Simulation summary

According to HSE06, TaFePd4 [Cmmm] has a density of states within about 0.4 eV of the Fermi energy of 0.424 states/eV per atom and a largest atomic spin magnetic moment of 3.286 Bohr magnetons.
According to WC, Mn₂FeGa [P4/mmm] has a formation enthalpy of -0.04 eV/atom.
At the optPBE-vdW level, MgTiPt₄Ga₂ [Amm2] (remark: doubtful: it includes the strain energy of another functional's geometry) shows a formation enthalpy of -0.75 eV/atom.
According to PET-OMat-S (machine-learned potential), FeCuAs₂O₆ [R3] has a B0 of 57 GPa.
According to HSE06, Y₂TiMoCSi₂ [Cm] has a density of states within about 0.2 eV of the Fermi energy of 0.337 states/eV per atom.
According to HSE06, ordered BaMg₀.₅Cd₀.₅As₂ [I4̄m2] has a theoretical energy band gap of 0.26 eV.
According to r2SCAN, Mg₂RuGa [P6₃/mmc] has a unit-cell parameter a of 4.326 Å, a c of 8.608 Å, a density of 5.222 g cm⁻³ and a mean nearest-neighbor separation of 2.675 Å.
According to MACE-MPA-0 (machine-learned potential), alpha-zirconium monosilicide [Pnma] has a formation enthalpy of -0.95 eV/atom. Experimentally, ZrSi (Pnma) has a formation enthalpy of -37 kcal/mol, or -0.802 eV/atom (FeB type, 298 K).